DFT results

Task: estimate the HISS result for amorphous indium zinc oxide (In:Zn = 1:3 in atomic ratio) with interstitial oxygen (at a site where it rests at charge 0 as a peroxide ion, with O bonded to Zn at 1.94 Å, Zn at 2.08 Å, Zn at 2.15 Å, and O bonded to Zn at 1.99 Å, Zn at 2.14 Å, Zn at 2.29 Å) (remark: a learned potential made the glass; not checked against measurements, and a related check on crystals missed; a single hole may be bound too weakly; one site in one model; includes a lasting rearrangement of the glass; a lower form of another sort isn't counted).
Answer: effective electron correlation energy (U) -1.85 eV

Task: estimate the transition-state theory on r2SCAN+rVV10 result for Mo(CO)6 adsorbed on a full inhibitor layer of acetylacetone (enol) (bound by Hacac + NH2* → C5H7O2* + NH3; 3.4 per nm²), less one molecule per cell, on amorphous Si$_{3}$N$_{4}$ with surface densities of 4.3 NH$_{2}$ and 4.3 NH per nm² (lateral cell area: 1.16 nm²) (remark: not checked against measurements; one patch of a glass that a learned potential made; the slab has a lower form; with estimated vibrations).
Answer: Arrhenius activation energy E$_{a}$,des for desorption of the intact molecule, T = 250 °C 0.53 eV, log10 of the attempt frequency for molecular desorption in s⁻¹ at 250 °C 16.4, log10(k$_{des}$/s⁻¹) for molecular desorption at 150 °C 10.0, log10(k$_{des}$/s⁻¹) for molecular desorption at 250 °C 11.3 and log10(k$_{des}$/s⁻¹) for molecular desorption at 350 °C 12.1

Q: What does HSE06 on r2SCAN geometries give for a Ga atom (bonded to 4 O; 3.96 Å from the defect) at an O vacancy holding two H (charge 0; as two H on metals; the missing O was bonded to 2 Ga and 1 Zn; nearest metals Ga at 1.7 Å, Zn at 2.0 Å, Ga at 2.0 Å, Ga at 3.1 Å and In at 3.4 Å) in amorphous mixed oxide of indium, gallium and zinc in the atomic proportions 1:3:2 (remark: such values missed their lab check; a learned potential made the glass)?
A: The quadrupole interaction constant C_Q of the ⁷¹Ga nucleus is 18.7 MHz.

Q: What does ωB97X-D3(BJ) give for the first-order saddle point on the gas-phase ligand-exchange pathway from TiI4 + Zn(C2H5)2 to Ti(C2H5)I3 + Zn(C2H5)I (reaction path with spin multiplicity 1)?
A: The bond-forming Zn···I distance is 3.07 Å and the Mayer bond order between the bond-forming Zn and I atoms is 0.10.

Q: What does r2SCAN+rVV10 give for the coincidence interface of NiAl(110) with Al-terminated α-Al2O3(0001) (8:5 coincidence cell, rotation angle 0°, Al$_{2}$O$_{3}$ strained by -1.8% and -3.7%) (remark: the same calculation in r2SCAN missed its lab check; an idealized interface; the partner is strained, as a thick film wouldn't be; a lower structure may exist; the conductor's atoms have changed the termination; the work of separation splits a layer arbitrarily)?
A: The W$_{sep}$ (each side retains its interfacial atoms) is 3.27 J m-2.

Task: estimate the HSE06+rVV10 on r2SCAN+rVV10 geometries result for one Ru atom on free-standing pristine monolayer GaS (remark: not checked against measurements; a trap on the path costs more to leave; the highest hop lies on one face, not in the crossing).
Answer: energy barrier for passing through the monolayer from the landing site 0.03 eV

Q: What does PBE0-D3(BJ)//ωB97X-D3(BJ) give for the gas-phase dissociation RuCpH(CO) → RuCp(CO) + H (remark: not checked against measurements)?
A: The bond dissociation energy D_0 is 2.89 eV.

Task: estimate the r2SCAN result for the H$_{\mathrm{i}}$-Si$_{\mathrm{Ga}}$ complex in wurtzite GaN (charge 0, Cs symmetry, local vibrational mode: the 7th highest of 11, in a phonon gap).
Answer: fractional contribution to the kinetic energy of the mode from one nitrogen atom located 1.94 Å from the defect silicon 0.36, proportion of the vibrational mode's kinetic energy carried by an N neighbour 1.82 Å away from the Si of the defect (greater share of 2 such neighbours) 0.29, fraction of the mode's kinetic energy localized on the defect's Si atom 0.11 and mode kinetic energy fraction on N at 1.82 Å from the defect Si atom (lower value of 2 such neighbors) 0.02

Q: What does r2SCAN+rVV10 on rev-vdW-DF2 geometries give for an ordered monolayer of the carboxylic acid C13H26O2 (R-COOH → RCOO* + H*, R = dodecyl, H* on a surface anion) on bare anatase TiO2(101) (remark: not checked against measurements; a small difference, which magnifies errors)?
A: The grafting energy per additional molecule between grafting densities of 2.58 and 3.45 nm⁻² (negative = favourable) is -2.3 eV and the grafting energy per additional molecule between grafting densities of 3.45 and 5.17 nm⁻² (negative = favourable) is -2.1 eV.

Q: What does HSE06 on r2SCAN geometries give for an O atom (bonded to 2 In and 1 Ga; 3.77 Å from the defect) at an O vacancy holding two H (charge +2; as one H on metal and a hydroxyl; the missing O was bonded to 2 Ga and 1 Zn; nearest metals Ga at 1.7 Å, Ga at 1.9 Å, In at 4.0 Å, Ga at 4.0 Å and Zn at 4.2 Å) in amorphous InGaZnO4 of low density (5.24 g/cm³) (remark: such values missed their lab check; a learned potential made the glass)?
A: The ¹⁷O QCC (C_Q) is 5.01 MHz.

Q: What does ωB97M-V//ωB97X-D3(BJ) give for the gas-phase dissociation ZnCl2(PMe3)⁻ → ZnCl(PMe3)⁻ (as loosely held pieces) + Cl (remark: not checked against measurements)?
A: The fragmentation energy at 0 K is 3.39 eV.

Q: What does HSE06 give for Y on Sn's site in rutile SnO2 [P42/mnm] (in its lowest form at each charge) (remark: the supercell may bias an open shell's anisotropy; not checked against measurements)?
A: The change in defect formation energy at -1.5% volumetric strain under hydrostatic deformation, charge state +1, Fermi level at the VBM is 216 meV, the change in defect formation energy at +1.5% volumetric strain under hydrostatic deformation, charge state +1, Fermi level at the VBM is -216 meV, the change in defect formation energy at -2% biaxial strain in the (001) plane for charge state +1, with the Fermi level at the VBM is 284 meV, the change in defect formation energy at +2% biaxial strain in the (001) plane for charge state +1, with the Fermi level at the VBM is -291 meV, the change in defect formation energy at -1% strain under uniaxial stress along [100], charge state +1, Fermi level at the VBM is 24 meV and the change in defect formation energy at +1% strain under uniaxial stress along [100], charge state +1, Fermi level at the VBM is -35 meV.